DFT results

Formula	Space group	Case	Theory	Result
Sb2SeTe2	-	sheet, two layers, parallel, Te over Te	PBE+D3	theoretical bandgap 0.36 eV
Ti$_{2}$TaNbRu$_{4}$	P4/mmm	SL with (m, n) = (2, 2)	PBEsol	formation enthalpy -0.49 eV per atom
WSeTe	-	freestanding sheet, double layer, interlayer rotation 180°, Te at the W top site	PBE+D3(BJ)	unit cell dimension a 3.392 Å; mean nearest-neighbour (NN) spacing 2.606 Å; thickness excluding van der Waals radii 10.16 Å; interlayer separation d (center to center) 6.642 Å
KLiTaNbO$_{6}$	R3	SL with (m, n) = (1, 1)	HSE06@PBE	theoretical bandgap 4.56 eV